surface reaction Mo(CH2CHCH2)_ads → Mo(CH2CHCH)_ads + H_ads on single-crystal Mo(110) | harmonic transition-state theory on r2SCAN+rVV10//rev-vdW-DF2 (remark: the same calculation in rev-vdW-DF2 missed its lab check on barriers) | log10 of the forward rate constant in s⁻¹ (200 °C) 5.0 | log10 of the forward rate constant in s⁻¹ (300 °C) 6.5 | log10 of the forward rate constant in s⁻¹ (400 °C) 7.5 | log10 of the backward rate constant in s⁻¹ (300 °C, per site at unit coverages) 2.9
reaction Sc(Me-amd)Cp2(g) + 23/4 [AlH(CH3)2]2(g) → Al3Sc(s) + 12/5 AlCp(g) + 61/10 Al(CH3)3(g) + 2 HCN(g) + 59/10 H2(g) + 47/10 CH4(g), Me-amd: N,N'-dimethylacetamidinate | r2SCAN+rVV10//rev-vdW-DF2 (remark: this method missed its lab check, putting depositions too far uphill) | electronic reaction energy 10.31 eV | reaction free energy with each gas at 1 bar (200 °C) 0.40 eV | reaction free energy with each gas at 1 bar (300 °C) -1.47 eV | reaction free energy with each gas at 1 bar (400 °C) -3.34 eV
a-InGaZnO (In:Ga:Zn = 2:2:1) with one O atom replaced by F, at an O site originally bonded to Ga at 1.88 Å, Ga at 1.93 Å, In at 2.13 Å | HSE06 (remark: a learned potential made the glass; not checked against measurements; one site in one model) | transition level below conduction band (+1/-1) -0.62 eV
clean Ru(0001) surface, reaction C2H5O* → C2H5* + O* at a full inhibitor layer of ethanol (bound by EtOH → C2H5O* + ½ H2; 5.7 per nm²), 1.57 nm² cell | RPBE//r2SCAN+rVV10 (remark: r2SCAN+rVV10 missed its lab check on layers' densities and losses; the products may lie far above their lowest places; the reference surface relaxed to a lower form) | reaction energy (to the adsorbed products) 0.61 eV
gas-phase ligand exchange WH2Cp2 + Al(CH3)3 → WH2(CH3)Cp + Al(CH3)2Cp | transition-state theory with Eckart tunneling on ωB97M-V//ωB97X-D3(BJ) (remark: not checked against measurements; part of the path wasn't followed, so the barrier may be higher) | log10 of the reaction probability per collision (100 °C, high-pressure limit) -28.9 | log10 of the reaction probability per collision (200 °C, high-pressure limit) -23.3 | log10 of the reaction probability per collision (300 °C, high-pressure limit) -20.4 | log10 of the reaction probability per collision (400 °C, high-pressure limit) -18.3
gas-phase reaction HfCpCl3 + SiH3OH → Hf(OSiH3)CpCl2 + HCl, second reactant: a molecular model of a lone silanol, in its smallest model; surface modeled: silica | ωB97X-D3(BJ) | activation entropy at 298 K and 1 bar (from separated reactants, singlet path) -185.2 J/(mol K) | zero-point contribution to the activation enthalpy (from separated reactants, singlet path) -5.8 kJ/mol
beta-Ga2O3, substitutional Fe impurity at the Ga site, on the Ga site with 6 O neighbours at a mean 2.00 Å, net spin 4 μB at charge +1 and 5 μB at charge 0 | r²SCAN (remark: the spin is unsure; such values missed their lab check) | effective phonon energy (charge +1, along the +1/0 configuration coordinate) 38 meV | relaxation energy (charge 0, from the geometry of charge +1) 1.05 eV | Huang Rhys factor (charge 0, from the geometry of charge +1) 23 | effective phonon energy (charge 0, along the +1/0 configuration coordinate) 39 meV | emission width at 0 K (electron capture at charge +1) 0.57 eV
La,Al-codoped m-HfO2 (P21/c), 3.12% La and 3.12% Al per cation site, compensating V_O on 1.56% of O sites, stress-free, one quasi-random Hf30LaAlO63 cell | r2SCAN+rVV10 (remark: not checked against measurements) | Hill bulk modulus 191 GPa | Hill shear modulus 96 GPa
H-terminated Si0.5Ge0.5(100)-(2×1) (one H per dimer atom), reaction Ge-H* + Si2H6 → Ge-SiH2(SiH3)* + H2, 1.22 nm² cell, gas at 10 Pa | transition-state theory on optB88-vdW//r2SCAN+rVV10 (remark: r2SCAN+rVV10 missed its lab check on sticking probabilities; one random arrangement of the alloy) | log10 of the rate constant of the reaction from the adsorbed state in s⁻¹ (250 °C) -5.3
hydrogenated amorphous silicon carbide (SiC:H) with 42% H (modelled as Si40C44H60), one HCl molecule, at one cell's lowest site, centred 1.76 Å from the nearest atom of the undisturbed glass, closest contact H to H 1.44 Å | rev-vdW-DF2 on r2SCAN+rVV10 geometries (remark: not checked against measurements; the glass is a bond-switching model; for the intact gas, which may also react with the glass) | solution energy (from the free gas, negative if bound) 0.34 eV
conversion of CH3C(O)OOH and Si(SiH3)3(OSiH3) to CH3COOH and Si(SiH3)2(OSiH3)2 in an aqueous medium, undissociated molecules at 1 mol/L in pure water, no explicit solvent | PBE0-D3(BJ)/SMD//B3LYP-D4 (remark: checked against only a few measurements) | Gibbs energy of reaction at 25 °C -490.6 kJ/mol
α-cristobalite SiO2(101) surface with 4.9 single silanols/nm², etch step (*NH)(*O)2SiF + HF(g) + H2O(g) → (*NH)(*O)SiF2 + *OH + H2O(g) (HF breaking the Si-O back bond, with H2O as the proton's relay; NH in place of one of the site's O neighbours), 1.63 nm² cell | HSE06-D3(BJ)//r2SCAN+rVV10 with a ωB97M-V cluster correction (remark: r2SCAN+rVV10 missed its lab check on barriers; a better way to the gas may need less) | overall barrier (largest rise from any state to a later one, desorption included) 1.35 eV
H3PO4-assisted hydrolysis of the Si–N bond in the silicon nitride cluster model Si(NH2)(OH)2-NHSiH3 in aqueous solution, 3 further explicit waters, etchant at 1 mol/L, associative path | r2SCAN-D4/SMD//B3LYP-D4 (remark: this method missed its lab check) | Gibbs energy of the reactant complex relative to the separated reactants (25 °C) -23.1 kJ/mol | Gibbs energy of the first transition state relative to the separated reactants (Si-O forms, 25 °C) 9.4 kJ/mol | Gibbs energy of the first intermediate relative to the separated reactants (adduct, 25 °C) -15.2 kJ/mol | Gibbs energy of the second transition state relative to the separated reactants (H transfer, 25 °C) -5.2 kJ/mol | Gibbs energy of the second intermediate relative to the separated reactants (adduct, 25 °C) -6.8 kJ/mol | Gibbs energy of the third transition state relative to the separated reactants (H transfer, 25 °C) -7.6 kJ/mol
amorphous Si3N4, surface groups: 4.3 NH2/nm² + 4.3 NH/nm², reaction N-H* + MoCl5 → N-MoCl4* + HCl at a full inhibitor layer of butylamine (bound by BuNH2 → C4H11N*; 1.7 per nm²), 1.16 nm² cell | rev-vdW-DF2//r2SCAN+rVV10 (remark: not checked against measurements; its edge-sharing tetrahedra may be unusually reactive; its electronic state is in doubt; one patch of a glass that a learned potential made; the separated products may be too high; the slab has a lower form) | reaction energy (from the separated reactants to the separated products) -1.06 eV
BHF2 adsorbed on W(110) | RPBE//rev-vdW-DF2 (remark: the same calculation in rev-vdW-DF2 missed its lab check on binding energies) | harmonic free energy of adsorption at 10 Pa (200 °C) 0.63 eV | harmonic free energy of adsorption at 10 Pa (300 °C) 0.89 eV | harmonic free energy of adsorption at 10 Pa (400 °C) 1.14 eV
gaseous Cu(PF3), name: (trifluorophosphine)copper | ωB97M-V//ωB97X-D3(BJ) (remark: not checked against measurements) | vertical ionization energy 6.48 eV | adiabatic ionization energy 6.35 eV | vertical electron affinity 0.44 eV | adiabatic electron affinity 1.29 eV | anion vertical detachment energy 1.61 eV
gas-phase reaction SiH3(NHiPr) → SiH3(NH2) + propene | PBE0-D3(BJ) (remark: not checked against measurements) | reaction enthalpy at 298 K 76.7 kJ/mol | reaction entropy at 298 K and 1 bar 169 J/(mol K)
amorphous SiBCN with 8 at.% H (Si28B24N54C8H10 model), reaction B-N + H2 → B-H + H-N of one molecule with one B-N bond, at one 1.4 Å bond picked as typical, with the attacked B bonded to 2 N and 1 C, and the leaving N to 1 H, 1 B and 1 Si at angles of 120° and 123° to the bond, with the molecule beside it, before it reacts | r2SCAN+rVV10 (remark: the glass is a bond-switching model) | distance from the attacked B to the leaving N 1.40 Å | distance from the attacked B to the molecule's attacking H 3.41 Å | distance from the molecule's attacking H to the transferred H 0.75 Å | distance from the leaving N to the transferred H 2.69 Å
interstitial H2 molecule in a-InZnO with In:Zn = 1:1, mean over sites beside voids, Fermi level at the conduction band minimum, against H2 gas | DD-PBE0 (remark: a learned potential made the glass; not checked against measurements) | formation energy (charge 0, where H2 stays whole) 0.28 eV
hydrolytic cleavage of the silicon–oxygen bond of the SiO2 model compound Si(OH)2F-OSiH3 by H3O⁺ in aqueous acid, no further explicit waters, etchant at 1 mol/L, associative path | ωB97M-V/SMD//B3LYP-D4 (remark: this method missed its lab check; the change with temperature is unreliable; with so few waters the separated reactants lie too high, so the etchant seems too reactive) | Gibbs energy barrier at 80 °C (largest rise from the reactants or any minimum reached first) 89.6 kJ/mol | log10 of the Eyring rate per bond in s⁻¹ (80 °C, 1 mol/L of etchant) -0.4 | Gibbs energy barrier at 160 °C (largest rise from the reactants or any minimum reached first) 100.0 kJ/mol | log10 of the Eyring rate per bond in s⁻¹ (160 °C, 1 mol/L of etchant) 0.9
amorphous InGaZnO4 cooled from the melt at 270 K/ps, In atom (neighbours O at 2.10, 2.11, 2.12, 2.12 and 2.29 Å; nearest metal Ga at 3.33 Å; 2.24 Å from the defect) at an O vacancy (charge +2; the missing O was bonded to 3 In and 1 Ga; nearest metals In at 2.0 Å, In at 2.2 Å, Ga at 2.8 Å, In at 2.8 Å and In at 3.5 Å) | HSE06 ΔSCF on r2SCAN geometries (remark: not checked against measurements; a learned potential made the glass; the structure isn't a minimum in HSE06; includes a lasting rearrangement of the glass; without the cell's charged background, about 0.2 eV higher per unit of positive charge) | core-level In 3d binding-energy shift (relative to its element's mean in the defect-free film) 0.18 eV
Al-doped monoclinic ZrO2 (P21/c) with 6.25% of cation sites doped, charge-compensating O vacancies on 1.56% of O sites and uncompensated O vacancies on a further 1.56%, stress-free, one quasi-random Zr30Al2O62 cell | r2SCAN+rVV10 | density 5.654 g/cm³ | effective polar phonon frequency 354 cm-1
a-Y2O3/a-SiO2 stack, model's 35 Si atoms bonded to four O in the amorphous SiO2 in a stack | PBEsol on HSE06 geometries (remark: atoms' shifts narrowly missed their lab check; one small model of the interface; the frozen core made Si's shifts 12% too large in test molecules) | mean initial-state Si 2p binding-energy shift (relative to the mean line inside the amorphous SiO2) -0.18 eV | lowest initial-state Si 2p binding-energy shift (relative to the mean line inside the amorphous SiO2) -1.21 eV | highest initial-state Si 2p binding-energy shift (relative to the mean line inside the amorphous SiO2) 0.59 eV
gaseous ScBr⁺, doublet, cation of: scandium monobromide | ωB97X-D3(BJ) | zero-point energy 0.024 eV | harmonic wavenumber 383 cm-1
N3Nb4 in I4/mmm, vacancy-mediated W diffusion, on Nb's site, paired with a vacancy of Nb | r²SCAN (remark: this method missed its lab check) | activation energy of diffusion at a fixed vacancy concentration 3.66 eV
a-In-Ga-O (cation ratio In:Ga = 1:1), In atom (bonded to 6 O at 2.16 to 2.33 Å), defect-free, quenched sample 2 | r2SCAN with semicore states (remark: such values missed their lab check, which had only other elements; a learned potential made the glass) | quadrupole coupling C_Q of ¹¹⁵In 50 MHz
cluster of 2 W atoms on a WSe2 monolayer, lowest form found, unreacted with the surface | r2SCAN+rVV10 (remark: this method missed its lab check; rests on an intact structure that is metastable against reacting with the surface) | binding energy per atom against isolated adatoms (positive if bound) 1.52 eV | energy to detach one atom as an isolated adatom 3.03 eV | energy per atom relative to the bulk metal 5.66 eV | binding energy per atom against free atoms (positive if bound) 2.69 eV
4H-SiC(0001), with one H on each top Si atom, etch step (*C)3SiF + HF(g) + H2O(g) → (*C)2SiF2 + *CH + H2O(g) (HF breaking the Si-C back bond, with H2O as the proton's relay), 0.98 nm² cell | HSE06-D3(BJ)//r2SCAN+rVV10 (remark: not checked against measurements; on the hexagonally stacked one of this polytype's two terraces) | co-adsorption energy of both molecules before reaction (negative if bound) -0.74 eV | reaction energy (from the separated reactants to the separated products) 0.93 eV | reaction energy (from the separated reactants to the adsorbed products, before desorption) 0.76 eV | desorption energy of the gaseous product 0.17 eV
Ta in Im-3m, Pd on Ta's site | PBEsol (remark: this method missed its lab check) | isotropic principal value of the elastic dipole (positive if it expands the crystal) -4.7 eV
crystalline germanium (Fd-3m) with 3.4×10²⁰ cm⁻³ of bismuth impurities occupying 0.781% of the lattice sites, periodic array of neutral dopants, at the undoped r2SCAN lattice, no spin-orbit coupling, conduction band edge taken at L | r²SCAN (remark: not checked against measurements) | shift of the valence band edge on doping (aligned at the host's cores) -0.021 eV | spectral weight kept by the valence band edge 99 % | share of the valence band edge on Bi 1.0 % | shift of the conduction band edge on doping (aligned at the host's cores) -0.044 eV | spectral weight kept by the conduction band edge 96 % | share of the conduction band edge on Bi 1.7 %
Al2O3 in R-3c, corundum-type structure, in compression along [0001], other stresses relaxed | r²SCAN (remark: on a k-mesh that may miss the band edges; past the first instability in r2SCAN) | computed band gap (at 24% compressive strain) 3.42 eV | computed band gap (at 26% compressive strain) 2.92 eV | computed band gap (at 28% compressive strain) 2.37 eV | computed band gap (at 30% compressive strain) 1.90 eV
a-InGaZnO (In:Ga:Zn = 2:3:1) with one O atom replaced by Cl, at an O site originally bonded to Ga at 1.84 Å, Ga at 1.87 Å, In at 2.07 Å | DD-PBE0 (remark: a learned potential made the glass; not checked against measurements; one site in one model) | reaction energy of filling the O vacancy (negative if favourable) (from ½Cl2, charge 0 when empty and +1 when filled, Fermi level at the conduction band minimum) -0.51 eV | reaction energy of filling the O vacancy (negative if favourable) (from ½Cl2, charge +2 when empty and +1 when filled, Fermi level at the conduction band minimum) -2.99 eV